{"compound": "In3GaN4", "space_group": "P-4m2", "method": "DFT-PBEsol", "remark": "without LO-TO splitting", "top optical phonon [cm-1]": 604}
{"compound": "RbAgPbF6", "space_group": "P312", "system": "on the lattice of CsAgPbF6", "method": "DFT (r2SCAN)", "remark": "without LO-TO splitting", "top optical phonon [cm-1]": 480}
{"compound": "BaTa2O6 (barium metatantalate)", "space_group": "P-31m", "method": "hybrid DFT (HSE06)", "remark": "without LO-TO splitting", "top optical phonon [cm-1]": 786}
{"compound": "Mn2Fe", "space_group": "C2/c", "method": "PET-OMat-S (machine-learned potential)", "remark": "without LO-TO splitting", "top optical phonon [cm-1]": 288}